r2SCAN+SOC run on Ag3RbS2 (C2/m) (remark: The undoped crystal's own electrons and holes change the coefficient by 10 μV/K or more up to 10¹⁸ per cm³ at 600 K and up to 10¹⁹ at 900 K, and the second set's often at heavier doping and lower temperature too. Those values, of which some even have their sign reversed, hang on the gap, and on giving electrons and holes the same relaxation time. r2SCAN usually makes a gap too narrow. HSE06 gives these bands a gap of 1.15 eV) finished: undoped σ/τ along the least conducting axis at 300 K = 2e-05 ×10¹⁸ per Ω m s, undoped σ/τ along the least conducting axis at 600 K = 0.015 ×10¹⁸ per Ω m s, undoped σ/τ along the least conducting axis at 900 K = 0.17 ×10¹⁸ per Ω m s
r2SCAN+SOC run on Tl2HgGeTe4 (I-42m) (remark: The undoped crystal's own electrons and holes change the coefficient by 10 μV/K or more up to 10¹⁹ per cm³ at 300 K, up to 10²⁰ at 600 K and up to 10²⁰ at 900 K, and the second set's often at heavier doping and lower temperature too. Those values, of which some even have their sign reversed, hang on the gap, and on giving electrons and holes the same relaxation time. r2SCAN usually makes a gap too narrow. HSE06 gives these bands a gap of 0.32 eV) finished: intrinsic conductivity per unit relaxation time (σ/τ) at T = 300 K = 0.26 ×10¹⁸ per Ω m s, intrinsic conductivity per unit relaxation time (σ/τ) at T = 600 K = 1.7 ×10¹⁸ per Ω m s, intrinsic conductivity per unit relaxation time (σ/τ) at T = 900 K = 4.2 ×10¹⁸ per Ω m s
r2SCAN+SOC run on Cu3S3TeV (R3m) (remark: The undoped crystal's own electrons and holes change the coefficient by 10 μV/K or more up to 10¹⁸ per cm³ at 900 K, and the second set's often at heavier doping and lower temperature too. Those values hang on the gap, and on giving electrons and holes the same relaxation time. r2SCAN usually makes a gap too narrow. HSE06 gives these bands a gap of 1.56 eV) finished: intrinsic conductivity per unit relaxation time (σ/τ) at T = 600 K = 0.0018 ×10¹⁸ per Ω m s, intrinsic conductivity per unit relaxation time (σ/τ) at T = 900 K = 0.059 ×10¹⁸ per Ω m s
r2SCAN+SOC run on Ba3IrLaO6 (R-3c) (remark: The holes are so heavy that they may hop rather than move in bands, which the calculation assumes) finished: intrinsic conductivity per unit relaxation time (σ/τ) at T = 900 K = 0.00033 ×10¹⁸ per Ω m s
r2SCAN+SOC run on AgCu2PS4 (Pmn2_1) finished: intrinsic conductivity per unit relaxation time (σ/τ) at T = 900 K = 0.00036 ×10¹⁸ per Ω m s
HSE06+SOC run on AlGaTe3 (Cc) finished: intrinsic electrical conductivity in the most conductive direction divided by the relaxation time at 600 K = 4.5e-05 ×10¹⁸ per Ω m s, intrinsic electrical conductivity in the most conductive direction divided by the relaxation time at 900 K = 0.0046 ×10¹⁸ per Ω m s, σ_2/τ (undoped, 600 K) = 2.3e-05 ×10¹⁸ per Ω m s, σ_2/τ (undoped, 900 K) = 0.0025 ×10¹⁸ per Ω m s, undoped σ/τ along the least conducting axis at 600 K = 1.9e-05 ×10¹⁸ per Ω m s, undoped σ/τ along the least conducting axis at 900 K = 0.0019 ×10¹⁸ per Ω m s
r2SCAN+SOC run on OSb2Sr2Zn2 (P6_3/mmc) (remark: The undoped crystal's own electrons and holes change the coefficient by 10 μV/K or more up to 10¹⁸ per cm³ at 900 K, and the second set's often at heavier doping and lower temperature too. Those values hang on the gap, and on giving electrons and holes the same relaxation time. r2SCAN usually makes a gap too narrow. HSE06 gives these bands a gap of 0.94 eV) finished: intrinsic conductivity per unit relaxation time (σ/τ) at T = 600 K = 0.0053 ×10¹⁸ per Ω m s, intrinsic conductivity per unit relaxation time (σ/τ) at T = 900 K = 0.097 ×10¹⁸ per Ω m s
HSE06+SOC run on CuP3Si2 (Imm2) finished: a-axis electrical conductivity per relaxation time σ/τ of the undoped material at 300 K = 0.037 ×10¹⁸ per Ω m s, a-axis electrical conductivity per relaxation time σ/τ of the undoped material at 600 K = 1.3 ×10¹⁸ per Ω m s, a-axis electrical conductivity per relaxation time σ/τ of the undoped material at 900 K = 5.6 ×10¹⁸ per Ω m s, σ_b/τ (undoped, 300 K) = 0.0045 ×10¹⁸ per Ω m s, σ_b/τ (undoped, 600 K) = 0.15 ×10¹⁸ per Ω m s, σ_b/τ (undoped, 900 K) = 0.61 ×10¹⁸ per Ω m s
r2SCAN+SOC run on CdGe2MgP4 (I-4) finished: a-axis electrical conductivity per relaxation time σ/τ of the undoped material at 900 K = 0.00025 ×10¹⁸ per Ω m s, σ_c/τ (undoped, 900 K) = 0.00027 ×10¹⁸ per Ω m s
HSE06+SOC run on As4Hf2NiPd3Zr (Pm) finished: intrinsic conductivity per unit relaxation time (σ/τ) at T = 300 K = 25 ×10¹⁸ per Ω m s, intrinsic conductivity per unit relaxation time (σ/τ) at T = 600 K = 26 ×10¹⁸ per Ω m s, intrinsic conductivity per unit relaxation time (σ/τ) at T = 900 K = 28 ×10¹⁸ per Ω m s
HSE06+SOC run on As2SSe2 (R-3m) finished: a-axis electrical conductivity per relaxation time σ/τ of the undoped material at 600 K = 0.0025 ×10¹⁸ per Ω m s, a-axis electrical conductivity per relaxation time σ/τ of the undoped material at 900 K = 0.078 ×10¹⁸ per Ω m s, σ_c/τ (undoped, 600 K) = 0.00096 ×10¹⁸ per Ω m s, σ_c/τ (undoped, 900 K) = 0.029 ×10¹⁸ per Ω m s
HSE06+SOC run on BeP2 (C2/c) finished: intrinsic conductivity per unit relaxation time (σ/τ) at T = 900 K = 0.00094 ×10¹⁸ per Ω m s